[GGA-PBEsol] Cd1 Mg2 Se4 Zn1 [P-4m2]: mean electron mass = 0.13 m_e
[HSE] Cd2 Mg1 S2 Te1 [P3m1]: mean electron mass = 0.18 m_e
[DFT-LDA] Al5 As2 P3 [Cm] (remark: doubtful): mean electron mass = 0.32 m_e
[GGA-PBEsol] CsRbLi2Se2 [P4mm]: mean electron mass = 0.26 m_e
[vdW-DF] Al4 In1 N5 [R-3m]: mean electron mass = 0.53 m_e
[HSE] Ag1 B1 Se2 [I-42d]: mean electron mass = 0.35 m_e
[HSE] half-Heusler TiRhBi: mean electron mass = 2.01 m_e
[MS0] BaSrHfPtO6 [Cm] (remark: doubtful): mean electron mass = 0.43 m_e
[mTASK] Ga5P3Sb2 [I-4m2]: mean electron mass = 0.16 m_e
[BEEF-vdW] Ca1 F6 Rb2 Zn1 [Fm-3m]: mean electron mass = 0.56 m_e
[GLLB-SC] As1 Ge1 Mg1 P1 [I2_12_12_1]: mean electron mass = 0.42 m_e
[GGA-PBEsol] Hf1 O9 Pb3 Ti2 [P4mm]: mean electron mass = 0.80 m_e
[GGA-PBEsol] Cd1 Hg3 Mg1 O5 [P1]: mean electron mass = 0.45 m_e
[GGA-PBEsol] Na2HfBr2I4 [C2/m]: mean electron mass = 1.06 m_e
[rMS-RPBEl] HgGaAlTe2Se2 [C2]: mean electron mass = 0.16 m_e
[r²SCAN] Ga5AlSb5As [P3m1] (remark: doubtful: the gap is so narrow that the bands may be inverted): mean electron mass = 0.09 m_e
[r²SCAN] Na2InSbI5Br [P1] (remark: doubtful): mean electron mass = 0.68 m_e
[GGA-PBEsol] Be1 S2 Zn1 [Pmn2_1]: mean electron mass = 0.39 m_e
[GGA-PBEsol] Cd1 Mg1 Se4 Zn2 [Amm2]: mean electron mass = 0.10 m_e
[AK13] Li2 Rb1 Sb1 [Fm-3m]: mean electron mass = 0.52 m_e
[PBEsol+U+D3(BJ)-ATM] Nb1 O5 V1 [P4/nmm] (remark: doubtful): mean electron mass = 1.77 m_e
[HSE] Cu1 Se2 V1 [P6_3mc] (remark: doubtful): mean electron mass = 0.53 m_e
[SCAN] Cd1 O4 Zn3 [P-4m2]: mean electron mass = 0.12 m_e
[rMGGAC] Cs2 H1 I1 Rb2 Te1 [Imm2]: mean electron mass = 0.60 m_e